Relaxed structures from a DFT study of these cases:
- Cu on In's site with added H near the interface of amorphous HfO2 on amorphous In2O3
- Cu on In's site near the interface of amorphous HfO2 on amorphous In2O3

They can include metastable forms and reference structures, such as a clean host or a free molecule. Learned potentials proposed many of the starting structures, and made any amorphous part.

A periodic cell (CuHHf40In51O158, charge -1), relaxed in r2SCAN:
251
Lattice="11 0 0 0 11 0 0 0 26.2338" pbc="T T T"
O 10.919 9.53 0.026
O 9.543 7.188 0.245
Hf 7.722 8.237 0.206
O 5.926 9.546 0.17
Hf 5.466 5.632 0.263
O 0.016 4.625 0.391
In 9.862 0.277 0.615
O 1.101 0.874 0.551
O 3.832 6.641 0.609
O 7.768 0.907 0.716
In 1.776 5.794 0.749
O 2.741 3.757 0.984
O 2.86 9.728 1.137
In 5.765 0.413 1.337
In 0.787 2.95 1.373
O 3.809 1.341 1.565
In 4.435 8.432 1.615
O 6.472 7.366 1.7
O 8.696 9.368 1.667
O 9.925 2.039 1.854
In 7.957 2.951 2.004
O 5.574 4.718 2.028
In 10.707 8.401 1.955
O 1.507 7.375 2.201
In 2.166 0.202 2.462
O 6.125 2.087 2.596
In 4.213 3.166 2.653
O 1.032 4.833 2.857
O 8.28 4.855 2.867
O 5.569 10.089 3.027
O 0.218 10.25 3.071
O 1.381 2.005 3.248
In 7.447 9.146 3.302
In 6.516 5.977 3.433
In 10.149 5.362 3.604
O 4.289 7.53 3.552
O 10.011 7.481 3.769
In 10.291 1.48 3.877
In 2.384 6.517 3.878
O 8.265 2.12 4.054
O 3.517 4.589 4.152
In 6.331 1.008 4.496
O 2.691 10.555 4.469
O 4.303 2.077 4.564
In 1.62 3.644 4.615
O 7.166 7.592 4.568
O 10.48 3.47 4.747
O 7.933 10.54 4.736
In 4.265 9.064 5.02
In 0.829 9.633 5.053
O 6.417 4.989 5.356
O 2.278 8.09 5.426
O 10.723 0.508 5.644
In 8.29 3.568 5.575
O 1.296 5.609 5.576
O 9.214 5.465 5.66
In 8.983 7.498 5.7
In 4.789 3.712 5.806
O 5.096 10.821 5.984
In 3.188 0.909 6.067
O 6.645 2.392 6.181
O 1.824 2.561 6.386
O 10.367 8.922 6.445
In 9.006 10.588 6.517
O 4.706 7.979 6.829
In 10.785 4.829 6.96
In 6.054 6.289 7.073
In 2.618 6.713 7.076
O 4.187 5.207 7.21
O 7.603 7.763 7.285
O 9.591 3.032 7.382
In 0.331 1.573 7.505
O 4.219 2.311 7.467
O 1.84 10.862 7.513
In 5.971 1.177 7.729
O 7.406 10.619 7.789
O 1.583 4.949 8.138
O 10.232 6.528 8.095
In 5.902 9.139 8.22
O 10.116 0.075 8.358
O 7.309 5.021 8.517
In 3.034 3.588 8.592
In 0.31 9.175 8.565
O 1.762 7.668 8.715
O 4.624 10.812 8.885
In 8.451 6.96 9.058
O 1.5 2.148 9.327
In 8.469 3.34 9.304
O 5.961 7.241 9.28
In 2.612 0.272 9.495
O 6.946 1.79 9.493
In 0.625 5.984 9.673
O 9.502 8.799 9.686
O 10.205 4.364 9.831
In 8.609 10.846 9.865
O 4.253 4.259 10.116
In 6.061 5.269 10.248
O 6.754 9.817 10.234
O 1.3 9.95 10.425
In 5.592 0.537 10.726
O 9.38 1.776 10.743
In 0.21 2.945 10.987
Cu 6.198 8.084 11.011
O 8.102 6.777 11.147
O 3.631 1.009 11.204
O 7.488 4.094 11.31
O 1.528 4.613 11.28
O 0.285 7.141 11.34
In 9.532 8.224 11.806
In 3.486 5.006 11.932
O 5.205 6.321 11.89
In 1.802 8.58 11.892
O 8.99 10.261 12.065
In 8.076 2.386 12.362
O 6.604 0.936 12.454
O 2.654 6.82 12.617
O 0.937 1.748 12.658
O 6.142 8.708 12.769
O 10.071 4.022 12.893
In 8.242 5.411 12.89
In 3.098 1.938 12.958
In 0.497 5.672 12.976
O 4.411 3.5 13.092
In 10.587 0.071 13.201
O 0.214 9.093 13.315
O 3.331 9.213 13.261
Hf 4.607 7.56 13.444
In 7.299 10.233 13.434
O 9.638 6.905 13.491
O 9.318 1.621 13.952
O 7.231 3.381 14.135
O 1.578 4.062 14.145
O 6.808 5.943 14.342
O 4.13 5.795 14.398
O 3.777 0.918 14.611
Hf 0.151 2.757 14.562
Hf 5.367 4.209 14.79
O 8.647 9.218 14.811
In 2.414 10.298 14.791
O 0.674 0.599 15.015
O 0.749 6.425 14.979
O 6.99 0.369 15.224
Hf 10.46 8.014 15.188
O 5.541 8.099 15.274
Hf 8.011 2.242 15.649
Hf 2.481 5.539 15.634
O 9.69 3.68 15.675
O 1.251 8.903 15.759
H 4.969 8.655 15.856
O 3.575 3.767 15.957
O 9.094 6.559 16.208
Hf 7.016 6.874 16.187
Hf 4.953 0.677 16.308
O 5.95 2.626 16.28
O 3.86 9.871 16.418
O 0.95 2.516 16.54
O 9.3 0.877 16.579
O 5.765 5.323 16.591
O 3.281 7.058 16.613
Hf 8.203 10.14 16.6
O 9.969 9.112 16.993
Hf 9.372 4.843 17.293
O 7.149 8.537 17.344
Hf 0.194 0.869 17.402
Hf 2.422 8.585 17.39
O 8.075 3.281 17.506
O 1.762 5.008 17.455
O 6.391 0.018 17.584
O 3.648 1.22 17.701
Hf 2.609 3.134 17.68
Hf 6.281 4.05 18.004
O 1.324 10.353 18.119
O 7.607 5.719 18.202
O 0.799 7.465 18.156
O 4.436 3.535 18.561
O 10.599 4.521 18.798
O 8.562 10.203 18.827
O 1.498 1.721 18.944
O 10.097 1.573 19.021
Hf 10.292 8.682 18.99
Hf 6.55 9.725 19.097
O 3.197 9.047 19.298
Hf 2.919 0.166 19.431
Hf 1.289 5.842 19.361
O 5.853 7.907 19.5
O 2.153 3.897 19.69
O 3.231 6.226 19.698
O 9.068 7.343 19.783
O 4.972 10.775 19.905
Hf 0.238 2.987 20.124
O 6.191 4.525 20.084
Hf 7.185 6.467 20.196
Hf 8.969 0.593 20.414
O 10.561 10.045 20.432
Hf 4.116 3.737 20.532
O 7.235 1.834 20.568
O 0.501 7.572 20.634
Hf 4.065 7.673 20.611
O 3.68 1.756 20.79
O 7.214 10.282 21.023
O 0.328 5.01 21.178
O 9.6 2.532 21.309
O 8.485 5.205 21.262
O 1.999 10.782 21.259
Hf 5.654 0.827 21.524
O 5.539 6.646 21.595
Hf 7.498 3.532 21.79
Hf 9.921 6.618 21.847
Hf 0.917 9.17 21.855
O 1.104 2.535 21.994
O 3.234 4.763 22.007
O 7.87 7.646 21.957
O 5.414 2.902 22.127
O 2.808 8.053 22.14
O 9.288 0.207 22.383
O 10.051 8.597 22.69
O 4.292 10.975 22.722
Hf 2.517 1.129 22.833
Hf 8.063 9.611 22.876
Hf 1.336 4.515 23.023
O 6.538 4.79 23.22
O 0.602 6.505 23.249
Hf 10.262 1.84 23.261
Hf 6.642 6.797 23.413
O 6.808 0.333 23.491
O 8.235 2.771 23.459
Hf 4.495 4.446 23.614
O 6.204 8.834 23.612
O 0.833 0.606 23.751
O 3.041 2.869 23.826
O 9.124 6.347 23.865
O 1.208 9.05 23.906
O 10.755 3.722 23.987
O 4.695 6.44 24.139
Hf 2.693 7.336 24.12
O 2.55 5.276 24.476
Hf 5.083 10.33 24.523
Hf 10.499 7.921 24.727
O 8.61 9.08 24.804
O 3.166 0.473 24.861
O 3.583 8.965 24.93
O 9.419 1.161 25.004
Hf 7.489 1.81 25.08
In 9.419 4.84 25.34
O 5.524 1.194 25.539
O 4.993 3.949 25.522
O 6.953 6.59 25.489
Hf 1.851 10.131 25.616
O 1.299 7.369 25.657
In 3.581 2.298 25.869
O 7.915 3.594 26.132

A periodic cell (CuHHf40In51O158, charge -1), relaxed in r2SCAN:
251
Lattice="11 0 0 0 11 0 0 0 26.2338" pbc="T T T"
O 10.912 9.529 0.035
Hf 5.44 5.625 0.244
O 9.523 7.18 0.241
Hf 7.714 8.239 0.211
O 5.905 9.55 0.181
O 10.991 4.632 0.429
O 1.1 0.876 0.549
In 9.841 0.271 0.61
O 3.815 6.644 0.609
O 7.753 0.909 0.719
In 1.759 5.802 0.785
O 2.731 3.764 0.981
O 2.857 9.742 1.135
In 5.754 0.422 1.342
In 0.785 2.941 1.364
O 3.806 1.355 1.567
In 4.424 8.435 1.605
O 6.476 7.395 1.716
O 8.703 9.38 1.661
O 9.927 2.028 1.845
In 7.965 2.954 2.002
O 5.569 4.735 2.016
In 10.718 8.425 1.963
O 1.519 7.408 2.218
In 2.173 0.213 2.463
O 6.128 2.105 2.588
In 4.213 3.181 2.651
O 1.064 4.87 2.867
O 8.285 4.858 2.869
O 5.582 10.117 3.047
O 0.233 10.263 3.094
O 1.392 2.021 3.243
In 7.452 9.157 3.298
In 6.526 5.992 3.415
O 4.298 7.551 3.546
In 10.162 5.36 3.586
O 9.991 7.471 3.73
In 10.302 1.466 3.869
In 2.399 6.537 3.895
O 8.284 2.124 4.041
O 3.531 4.611 4.155
In 6.362 1.025 4.481
O 2.724 10.575 4.466
O 4.316 2.107 4.556
In 1.63 3.658 4.62
O 7.166 7.606 4.572
O 10.488 3.474 4.701
O 7.979 10.545 4.725
In 4.304 9.092 5.01
In 0.88 9.663 5.081
O 6.455 5.023 5.335
O 2.316 8.104 5.442
O 10.753 0.523 5.65
In 8.341 3.589 5.563
O 1.334 5.613 5.605
O 9.273 5.487 5.683
In 9.008 7.517 5.655
In 4.826 3.75 5.789
O 5.14 10.857 5.962
In 3.226 0.935 6.059
O 6.677 2.436 6.14
O 1.839 2.577 6.395
O 10.406 8.913 6.427
In 9.044 10.579 6.516
O 4.761 8.031 6.817
In 10.837 4.862 7.01
In 6.11 6.352 7.025
In 2.68 6.725 7.095
O 4.26 5.245 7.211
O 7.663 7.825 7.272
O 4.254 2.341 7.424
O 9.652 3.055 7.372
In 0.37 1.572 7.515
O 1.893 10.855 7.498
In 6.019 1.219 7.687
O 7.457 10.675 7.789
O 1.658 4.966 8.171
O 10.333 6.542 8.161
In 5.943 9.188 8.237
O 10.184 0.053 8.343
O 7.385 5.074 8.457
In 3.065 3.561 8.581
In 0.384 9.165 8.556
O 1.828 7.673 8.73
O 4.687 10.863 8.855
In 8.516 6.994 9.013
O 1.57 2.111 9.342
In 8.545 3.376 9.297
O 5.964 7.263 9.265
O 6.879 1.996 9.418
In 2.68 0.223 9.499
In 0.734 5.977 9.742
O 9.615 8.798 9.696
O 10.335 4.332 9.83
In 8.724 10.823 9.889
O 4.259 4.219 10.124
In 6.05 5.232 10.113
O 6.825 9.931 10.223
O 1.363 9.923 10.447
In 5.702 0.687 10.68
O 9.406 1.765 10.67
In 0.284 2.875 11.005
Cu 6.294 8.137 10.96
O 8.158 6.908 11.059
O 3.714 0.936 11.207
O 7.593 4.149 11.224
O 1.568 4.598 11.422
O 0.413 7.061 11.477
O 3.373 7.076 11.845
In 9.648 8.203 11.813
In 1.932 8.533 11.894
In 3.558 5.003 11.959
O 9.061 10.237 12.048
O 5.64 5.956 12.069
O 6.738 1.05 12.409
In 8.232 2.526 12.38
O 0.993 1.624 12.686
O 10.131 3.69 12.831
In 7.764 5.669 12.757
O 6.286 8.693 12.756
In 3.123 1.829 12.945
In 0.221 5.483 13.008
O 4.36 3.427 13.14
O 0.221 9.013 13.326
In 10.601 10.997 13.25
Hf 4.798 7.501 13.38
O 3.319 9.035 13.44
In 7.351 10.322 13.382
O 9.474 6.787 13.462
O 9.267 1.524 13.999
O 7.194 3.486 14.153
O 1.446 4.046 14.241
O 3.914 5.785 14.237
O 6.594 6.067 14.434
O 3.76 0.836 14.625
Hf 0.126 2.647 14.591
Hf 5.276 4.231 14.796
O 0.739 6.48 14.822
O 8.693 9.291 14.781
In 2.398 10.218 14.851
O 0.651 0.52 15.068
O 6.94 0.366 15.217
Hf 10.4 8.014 15.187
O 5.478 8.119 15.326
Hf 7.951 2.252 15.615
Hf 2.38 5.538 15.621
O 9.675 3.655 15.662
O 1.185 8.859 15.821
H 4.885 8.694 15.863
O 3.511 3.793 15.962
O 9.028 6.554 16.203
Hf 4.912 0.664 16.329
O 5.879 2.628 16.253
Hf 6.927 6.886 16.287
O 3.809 9.854 16.508
O 9.249 0.895 16.607
O 0.911 2.453 16.575
O 5.65 5.325 16.623
O 3.218 7.008 16.646
Hf 8.174 10.164 16.593
O 9.915 9.102 17.002
Hf 9.334 4.824 17.268
Hf 0.142 0.83 17.441
O 1.629 4.978 17.433
Hf 2.38 8.542 17.432
O 7.122 8.566 17.37
O 8.014 3.292 17.468
O 6.369 0.036 17.595
O 3.588 1.22 17.701
Hf 2.548 3.128 17.681
Hf 6.219 4.044 18
O 7.542 5.723 18.191
O 0.731 7.438 18.167
O 1.264 10.311 18.169
O 4.385 3.51 18.562
O 10.515 4.504 18.818
O 8.532 10.21 18.836
O 10.048 1.569 19.042
O 1.452 1.697 18.974
Hf 10.249 8.68 18.999
Hf 6.519 9.73 19.104
O 3.149 9.031 19.339
Hf 2.876 0.152 19.438
Hf 1.224 5.823 19.362
O 5.81 7.906 19.505
O 2.104 3.89 19.68
O 3.17 6.22 19.683
O 9.021 7.338 19.784
O 4.936 10.78 19.9
Hf 0.19 2.977 20.132
O 6.145 4.516 20.079
Hf 7.143 6.462 20.2
Hf 8.931 0.585 20.431
Hf 4.075 3.72 20.53
O 10.517 10.035 20.453
O 7.201 1.828 20.575
O 0.458 7.561 20.644
Hf 4.022 7.646 20.618
O 3.637 1.745 20.804
O 7.177 10.276 21.034
O 0.287 5.002 21.186
O 9.561 2.53 21.325
O 8.442 5.202 21.264
O 1.963 10.773 21.273
Hf 5.618 0.82 21.526
O 5.51 6.634 21.603
Hf 7.465 3.525 21.796
Hf 9.881 6.614 21.854
Hf 0.885 9.158 21.861
O 1.067 2.53 22.005
O 3.199 4.759 21.998
O 7.839 7.645 21.961
O 5.379 2.898 22.126
O 2.774 8.03 22.152
O 9.259 0.205 22.401
O 10.022 8.591 22.701
O 4.265 10.96 22.724
Hf 2.489 1.124 22.836
Hf 8.036 9.607 22.888
Hf 1.303 4.513 23.028
O 6.509 4.781 23.226
Hf 10.237 1.84 23.271
O 0.559 6.496 23.262
Hf 6.626 6.787 23.421
O 6.78 0.329 23.498
O 8.208 2.769 23.465
Hf 4.464 4.444 23.606
O 6.188 8.824 23.633
O 0.81 0.605 23.769
O 3.014 2.867 23.825
O 9.081 6.342 23.868
O 1.186 9.044 23.914
O 10.732 3.72 24.009
Hf 2.673 7.332 24.135
O 4.678 6.433 24.154
O 2.531 5.273 24.466
Hf 5.066 10.331 24.528
Hf 10.48 7.917 24.731
O 8.6 9.091 24.815
O 3.152 0.475 24.859
O 3.564 8.964 24.936
O 9.396 1.165 25.01
Hf 7.466 1.815 25.087
In 9.405 4.853 25.359
O 5.505 1.194 25.543
O 4.973 3.94 25.512
O 6.933 6.593 25.5
Hf 1.837 10.138 25.614
O 1.276 7.355 25.668
In 3.564 2.298 25.868
O 7.9 3.598 26.137

A periodic cell (CuHHf40In51O158, charge +5), relaxed in r2SCAN:
251
Lattice="11 0 0 0 11 0 0 0 26.2338" pbc="T T T"
Hf 5.294 5.472 0.123
O 10.895 4.48 0.294
O 9.492 7.234 0.338
Hf 7.726 8.23 0.26
O 5.802 9.511 0.275
In 9.754 0.227 0.579
O 1.081 0.816 0.55
O 7.664 0.919 0.689
In 1.61 5.637 0.685
O 3.691 6.5 0.662
O 2.659 3.659 0.982
O 2.646 9.581 1.213
In 5.728 0.393 1.394
In 0.672 2.834 1.371
In 4.332 8.369 1.365
O 3.763 1.252 1.583
O 8.67 9.549 1.656
O 9.875 1.892 1.898
In 7.949 2.855 1.913
In 10.62 8.495 1.925
O 5.551 4.779 1.963
O 6.672 7.618 1.979
O 1.025 7.011 2.349
In 2.122 0.161 2.482
O 6.078 2.148 2.584
In 4.188 3.151 2.574
O 0.745 4.504 2.795
O 8.293 4.712 3.063
O 0.225 10.178 3.201
O 1.263 1.867 3.35
In 6.548 6.032 3.32
O 5.699 10.271 3.327
O 4.229 7.659 3.386
In 7.52 9.104 3.389
In 10.2 5.637 3.498
O 9.514 7.662 3.645
In 2.463 6.54 3.765
In 10.235 1.318 3.974
O 8.233 1.917 3.967
O 3.368 4.582 4.018
In 6.366 1.005 4.528
O 4.282 2.092 4.548
In 1.486 3.588 4.55
O 2.733 10.604 4.577
O 6.892 7.589 4.863
In 4.333 9.184 4.878
O 10.336 3.336 5.028
O 8.003 10.333 5.028
In 8.177 3.736 5.082
In 0.869 9.64 5.149
O 6.311 5.03 5.173
O 2.333 8.079 5.326
O 1.088 5.648 5.351
In 4.69 3.818 5.65
O 9.172 5.624 5.602
In 8.887 7.662 5.687
O 10.69 0.405 5.83
In 3.233 1.018 6.1
O 6.709 2.571 6.064
O 5.204 10.982 6.211
O 1.8 2.637 6.432
In 5.892 6.579 6.61
O 10.515 8.758 6.589
In 10.665 4.676 6.764
O 4.756 8.308 6.848
In 8.997 10.441 6.83
O 4.063 5.434 6.9
In 2.369 6.662 6.873
O 4.223 2.575 7.385
O 7.8 8.537 7.469
In 0.35 1.53 7.571
O 1.961 10.93 7.638
In 6.075 1.709 7.793
O 9.839 2.99 7.806
In 5.841 9.737 7.895
O 1.36 5.062 8.04
O 7.496 0.17 8.258
In 2.852 3.708 8.426
O 9.696 5.72 8.444
O 6.701 6.073 8.492
O 1.866 7.674 8.608
In 0.627 9.338 8.585
O 10.184 10.908 8.598
In 8.415 7.239 8.972
O 4.833 0.347 9.059
O 1.558 2.188 9.337
O 6.525 2.735 9.541
In 9.213 3.934 9.546
In 2.791 0.436 9.624
In 0.632 6.257 9.636
O 10.281 8.021 9.81
O 3.964 4.602 9.933
In 6.011 4.717 9.904
H 3.7 7.565 9.851
In 8.669 0.37 10.04
O 6.165 9.264 10.158
O 1.576 9.965 10.421
O 9.602 2.111 10.663
O 10.799 4.699 10.714
O 4.024 7.662 10.767
In 5.441 1.477 10.886
Cu 5.886 7.605 10.878
O 7.739 7.425 11.031
In 0.59 2.71 11.183
O 7.857 4.389 11.151
O 5.434 9.996 11.233
O 3.53 1.315 11.417
O 1.62 6.617 11.582
O 7.249 1.032 11.702
O 5.709 5.995 11.656
In 9.722 8.256 11.785
In 2.157 8.604 11.835
O 9.142 10.239 11.78
In 3.592 5.376 11.904
O 2.056 3.95 11.986
In 8.422 2.711 12.444
O 5.894 9.449 12.432
In 7.707 5.895 12.625
O 0.944 1.403 12.864
In 0.377 5.307 12.852
O 10.249 3.568 13.043
O 4.671 3.673 12.958
O 9.603 6.69 13.111
O 0.311 8.886 13.096
In 2.981 2.415 13.191
In 7.523 10.543 13.262
O 3.257 9.141 13.45
In 10.566 10.817 13.367
O 9.185 1.306 13.941
O 3.748 6.121 13.973
O 7.119 2.963 14.074
O 1.522 3.787 14.435
O 6.881 5.542 14.425
O 8.958 9.336 14.535
O 3.726 1.014 14.587
Hf 0.069 2.494 14.68
O 0.744 6.29 14.723
Hf 5.487 4.04 14.76
Hf 4.259 7.978 14.774
In 2.317 10.46 14.809
O 6.173 8.031 14.938
O 6.922 0.201 15.123
Hf 10.521 7.894 15.132
O 0.513 0.41 15.229
Hf 2.421 5.368 15.52
O 1.275 8.773 15.65
Hf 7.96 2.063 15.713
O 9.569 3.458 15.676
O 3.636 3.746 15.829
O 9.158 6.401 16.091
O 3.885 9.663 16.113
Hf 4.942 0.572 16.24
Hf 7.111 6.716 16.206
O 5.923 2.5 16.266
O 3.369 7.068 16.358
Hf 8.178 9.956 16.49
O 9.216 0.701 16.612
O 0.869 2.399 16.649
O 5.709 5.266 16.563
O 9.931 8.91 16.906
Hf 9.333 4.682 17.286
O 7.206 8.368 17.349
O 1.821 4.963 17.378
Hf 2.318 8.472 17.418
Hf 0.134 0.738 17.479
O 8.004 3.151 17.545
O 6.377 10.844 17.474
O 3.583 1.05 17.588
Hf 2.581 3.023 17.659
Hf 6.235 3.986 17.997
O 1.365 10.225 18.009
O 0.783 7.357 18.097
O 7.625 5.611 18.167
O 4.414 3.353 18.517
O 10.608 4.422 18.736
O 8.558 10.081 18.758
O 10.045 1.497 19.025
O 1.492 1.584 18.965
Hf 10.196 8.553 18.977
Hf 6.545 9.606 19.054
O 3.215 8.948 19.21
Hf 2.922 0.061 19.428
Hf 1.261 5.733 19.359
O 5.821 7.806 19.493
O 2.13 3.799 19.611
O 3.194 6.17 19.636
O 8.993 7.25 19.803
O 4.972 10.69 19.843
Hf 0.204 2.877 20.122
O 6.116 4.462 20.052
Hf 7.122 6.379 20.238
Hf 8.915 0.49 20.399
O 10.537 9.935 20.371
Hf 4.092 3.611 20.495
O 7.196 1.736 20.559
O 0.443 7.458 20.588
Hf 4.035 7.577 20.616
O 3.659 1.632 20.766
O 7.191 10.167 20.982
O 0.306 4.896 21.137
O 1.978 10.635 21.223
O 9.559 2.419 21.304
O 8.449 5.095 21.254
Hf 5.624 0.717 21.497
O 5.481 6.575 21.635
Hf 7.466 3.43 21.785
Hf 0.864 9.054 21.839
O 1.079 2.405 21.945
O 3.194 4.652 21.947
Hf 9.867 6.513 21.85
O 7.81 7.524 21.986
O 5.375 2.814 22.1
O 2.747 7.929 22.136
O 9.242 0.085 22.354
O 9.996 8.489 22.678
O 4.248 10.851 22.693
Hf 2.47 1.01 22.796
Hf 8.009 9.506 22.868
Hf 1.301 4.399 22.985
Hf 10.216 1.7 23.238
O 6.495 4.705 23.232
O 0.502 6.378 23.247
O 6.748 0.254 23.454
O 8.209 2.729 23.467
Hf 4.442 4.32 23.548
Hf 6.608 6.707 23.487
O 0.786 0.47 23.723
O 6.157 8.742 23.654
O 2.969 2.763 23.784
O 10.732 3.581 23.917
O 9.009 6.267 23.919
O 1.163 8.922 23.907
Hf 2.63 7.241 24.132
O 4.655 6.296 24.212
O 2.494 5.181 24.438
Hf 5.016 10.258 24.503
Hf 10.428 7.827 24.738
O 3.107 0.356 24.826
O 8.565 9.016 24.803
O 9.326 1.079 24.974
Hf 7.379 1.727 25.035
O 3.537 8.843 25.025
In 9.343 4.605 25.181
O 5.441 1.074 25.526
O 4.906 3.763 25.459
O 6.803 6.605 25.639
Hf 1.77 10.054 25.599
O 1.224 7.268 25.677
In 3.458 2.17 25.849
O 7.808 3.533 26.102
O 10.861 9.497 26.227

A periodic cell (CuHHf40In51O158, charge +5), relaxed in r2SCAN:
251
Lattice="11 0 0 0 11 0 0 0 26.2338" pbc="T T T"
Hf 5.302 5.477 0.121
O 10.892 4.512 0.341
O 9.496 7.24 0.332
Hf 7.728 8.24 0.252
O 5.809 9.52 0.267
O 1.107 0.83 0.54
In 9.769 0.242 0.571
O 7.68 0.928 0.685
In 1.633 5.656 0.684
O 3.704 6.511 0.665
O 2.683 3.674 0.978
O 2.665 9.588 1.204
In 5.743 0.401 1.388
In 0.705 2.85 1.373
In 4.351 8.375 1.375
O 3.782 1.266 1.58
O 8.674 9.558 1.644
O 9.906 1.909 1.882
In 7.972 2.86 1.905
In 10.63 8.51 1.91
O 5.57 4.787 1.962
O 6.667 7.626 1.968
O 1.035 7.032 2.354
In 2.144 0.168 2.47
O 6.105 2.153 2.575
In 4.218 3.156 2.576
O 0.823 4.542 2.813
O 8.307 4.723 3.053
O 0.237 10.195 3.182
O 1.3 1.885 3.333
In 6.56 6.038 3.318
O 5.702 10.281 3.319
In 10.21 5.633 3.429
O 4.238 7.656 3.393
In 7.523 9.123 3.374
O 9.516 7.658 3.605
In 2.468 6.536 3.777
O 8.274 1.944 3.944
In 10.271 1.333 3.963
O 3.431 4.595 4.04
In 6.406 1.014 4.523
O 4.336 2.099 4.544
In 1.547 3.587 4.556
O 2.743 10.618 4.567
O 6.907 7.603 4.834
In 4.334 9.194 4.871
O 10.397 3.347 4.997
O 8.008 10.387 4.995
In 8.239 3.741 5.086
In 0.884 9.642 5.124
O 6.369 5.057 5.208
O 2.346 8.084 5.329
O 1.208 5.627 5.424
O 9.257 5.627 5.573
In 8.914 7.654 5.643
In 4.757 3.827 5.656
O 10.726 0.411 5.816
In 3.293 1.022 6.091
O 6.777 2.545 6.052
O 5.199 10.951 6.213
O 1.885 2.634 6.43
O 10.491 8.792 6.543
In 5.93 6.634 6.609
In 10.761 4.693 6.755
In 8.996 10.456 6.806
In 2.48 6.682 6.912
O 4.725 8.309 6.854
O 4.15 5.405 7.017
O 4.327 2.577 7.357
O 7.762 8.535 7.371
In 0.423 1.528 7.549
O 2.023 10.944 7.659
O 9.976 3.005 7.757
In 6.191 1.78 7.862
In 5.781 9.781 7.914
O 1.486 5.035 8.108
O 7.481 0.101 8.283
In 2.97 3.67 8.443
O 9.678 5.718 8.42
O 1.73 7.682 8.533
In 0.617 9.39 8.534
O 6.652 6.229 8.553
O 10.185 10.97 8.575
In 8.422 7.304 8.895
O 4.913 0.58 9.187
O 1.626 2.201 9.348
O 7.167 2.944 9.264
In 9.198 3.842 9.482
In 0.534 6.262 9.549
In 2.837 0.448 9.66
O 10.156 8.15 9.692
In 6.24 4.705 9.848
In 8.646 0.414 10.047
O 4.391 3.797 10.121
O 5.537 9.071 10.086
O 1.62 9.922 10.401
O 10.803 4.648 10.65
O 9.629 2.088 10.734
O 3.847 7.056 10.897
Cu 5.609 7.418 10.862
O 7.538 7.593 10.965
In 5.241 1.884 11.06
In 0.63 2.747 11.156
O 7.985 4.523 11.214
H 7.611 8.526 11.237
O 5.178 9.889 11.261
O 3.393 1.218 11.549
O 1.027 7.006 11.514
In 2.498 8.509 11.587
O 7.103 1.15 11.651
O 5.83 5.846 11.67
In 10.267 8.336 11.736
O 9.029 10.139 11.744
O 2.057 4.135 11.967
In 3.826 5.142 11.973
O 5.891 9.346 12.347
In 8.408 2.791 12.443
In 7.787 6.001 12.697
In 0.351 5.372 12.799
O 0.831 1.485 12.864
O 4.699 3.392 12.954
O 10.2 3.688 13.11
O 9.605 6.9 13.104
In 7.415 10.598 13.198
In 2.861 2.348 13.294
O 0.422 9.108 13.296
O 3.277 8.926 13.42
In 10.418 10.879 13.432
O 9.102 1.379 13.93
O 7.105 3.04 14.093
O 3.952 5.892 14.083
O 1.534 3.747 14.415
O 6.889 5.582 14.45
O 8.911 9.403 14.544
O 3.599 0.872 14.584
Hf 0.018 2.533 14.695
O 0.774 6.307 14.672
In 2.201 10.289 14.659
Hf 5.45 4.08 14.783
Hf 4.298 7.903 14.811
O 6.202 8.06 14.995
O 6.849 0.226 15.074
Hf 10.492 7.918 15.128
O 0.498 0.441 15.227
Hf 2.399 5.332 15.531
Hf 7.897 2.076 15.713
O 9.521 3.464 15.705
O 1.232 8.744 15.717
O 3.604 3.687 15.837
O 9.169 6.39 16.102
O 3.846 9.597 16.077
Hf 4.861 0.526 16.203
Hf 7.129 6.707 16.249
O 5.874 2.499 16.255
O 3.324 7.028 16.355
Hf 8.127 9.959 16.456
O 9.17 0.7 16.587
O 5.689 5.266 16.576
O 0.818 2.422 16.665
O 9.893 8.922 16.895
Hf 9.311 4.667 17.314
O 1.798 4.941 17.375
O 7.227 8.352 17.386
Hf 2.313 8.467 17.431
O 6.319 10.795 17.424
Hf 0.109 0.723 17.45
O 3.551 1.023 17.584
O 7.965 3.138 17.565
Hf 2.555 2.994 17.668
Hf 6.203 3.973 18.007
O 1.324 10.204 18.036
O 0.768 7.349 18.107
O 7.608 5.603 18.172
O 4.391 3.327 18.525
O 10.593 4.417 18.755
O 8.534 10.104 18.754
O 10.034 1.492 19.012
O 1.477 1.573 18.959
Hf 10.18 8.559 18.962
Hf 6.533 9.611 19.047
O 3.21 8.951 19.223
Hf 2.904 0.056 19.435
Hf 1.244 5.731 19.368
O 5.809 7.812 19.498
O 2.114 3.793 19.617
O 3.18 6.17 19.623
O 8.985 7.25 19.797
O 4.965 10.709 19.83
Hf 0.194 2.868 20.119
O 6.092 4.467 20.051
Hf 7.113 6.385 20.241
Hf 8.906 0.491 20.391
O 10.514 9.927 20.371
Hf 4.073 3.607 20.5
O 7.187 1.74 20.555
O 0.434 7.451 20.593
Hf 4.025 7.569 20.617
O 3.637 1.63 20.778
O 7.177 10.17 20.983
O 0.296 4.894 21.148
O 8.438 5.096 21.247
O 1.96 10.637 21.229
O 9.553 2.42 21.298
Hf 5.617 0.717 21.492
O 5.475 6.577 21.638
Hf 7.458 3.43 21.783
Hf 9.86 6.511 21.849
Hf 0.852 9.051 21.834
O 3.186 4.663 21.949
O 1.068 2.405 21.952
O 7.807 7.525 21.982
O 5.365 2.815 22.099
O 2.739 7.926 22.133
O 9.242 0.088 22.35
O 9.991 8.488 22.676
O 4.246 10.845 22.687
Hf 2.468 1.012 22.798
Hf 8.007 9.511 22.863
Hf 1.296 4.4 22.992
Hf 10.217 1.704 23.234
O 6.491 4.706 23.229
O 0.495 6.379 23.256
O 6.747 0.256 23.453
O 8.209 2.729 23.459
Hf 4.44 4.325 23.549
Hf 6.61 6.708 23.486
O 0.788 0.478 23.736
O 6.161 8.742 23.657
O 2.966 2.769 23.784
O 10.736 3.58 23.941
O 9.005 6.268 23.917
O 1.161 8.928 23.899
Hf 2.631 7.248 24.128
O 4.655 6.299 24.213
O 2.491 5.187 24.445
Hf 5.022 10.263 24.499
Hf 10.43 7.834 24.732
O 3.119 0.362 24.82
O 8.57 9.023 24.798
O 9.327 1.081 24.967
Hf 7.385 1.734 25.031
O 3.539 8.849 25.011
In 9.357 4.624 25.197
O 5.45 1.081 25.524
O 4.914 3.768 25.456
O 6.809 6.608 25.636
Hf 1.778 10.062 25.589
O 1.229 7.283 25.678
In 3.467 2.175 25.847
O 7.82 3.542 26.098
O 10.869 9.51 26.221
